Crystal	Case	Functional	Remark	Result
TiN(111), with a full layer of NH in the places of the next N	Br atom (bonded to Hf; accepting an H bond from N; one of 4 alike) of intact adsorbed HfBr4, coverage 1.08 per nm²	PBEsol ΔSCF on r2SCAN+rVV10 geometries	not checked against measurements; an idealized termination	ΔBE(Br 3d5/2) vs. Br bonded to Hf in HfBr4(g) (adsorbate-free surface work function Φ added) -5.37 eV
pristine (101) facet of anatase TiO2	Br atom (bonded to H, and to Ti of the surface) of intact adsorbed HBr, θ = 0.86 nm⁻²	r2SCAN ΔSCF on r2SCAN+rVV10 geometries	not checked against measurements; at best metastable, as a reacted form is lower	Br 3d5/2 binding energy shift relative to Br bonded to H in gas-phase HBr -0.58 eV; initial-state contribution to the Br 3d5/2 core-level shift relative to Br bonded to H in gas-phase HBr 0.97 eV; final-state relaxation contribution to the Br 3d5/2 chemical shift from bromine bonded to hydrogen in the free HBr molecule -1.55 eV
clean (0001)-oriented α-Al2O3 surface	Br atom (bonded to Ti, and to Al of the surface; Br-Ti 2.63 Å, Br-surface Al 2.41 Å) of intact adsorbed TiBr4, θ = 0.73 nm⁻²	HSE06 ΔSCF on r2SCAN+rVV10 geometries	not checked against measurements; partly dissociated, with a bond stretched by over 18%	Br 3d5/2 binding energy shift relative to Br bonded to Ti in gas-phase TiBr4 -1.11 eV
gaseous gallium tribromide (GaBr3)	Br atom (bonded to Ga; one of 3 alike), free molecule	all-electron r2SCAN ΔSCF on r2SCAN+rVV10 geometries	its lab check passed, but lacked some of these elements	Br 3d5/2 binding energy shift relative to Br bonded to H in gas-phase HBr -0.97 eV